Simulation summary

| crystal | case | method | remark | quadrupole coupling C_Q of ⁷¹Ga [MHz] |
|---|---|---|---|---|
| amorphous InGaZnO₄ | Ga atom (bonded to 4 O; 3.29 Å from the defect) at an O vacancy holding one H (charge -1; as H on metal; the missing O was bonded to 2 In, 1 Ga and 1 Zn; nearest metals In at 1.6 Å, In at 2.0 Å, Zn at 2.2 Å, Ga at 3.3 Å and Ga at 3.4 Å) | HSE06 on r²SCAN geometries | such values missed their lab check; a learned potential made the glass; metals trap two of the electrons, and in HSE06 such forms are almost never as stable as charge +1 | -12.1 |